Calculated properties

intermetallic ScZrGa4 (space group Imm2, #44)
functional: r2SCAN
average imaginary part of the interband relative permittivity (800–2500 nm): 31

intermetallic YMnSn2 (space group Pbam, #55)
functional: r2SCAN
formation enthalpy: -0.50 eV/atom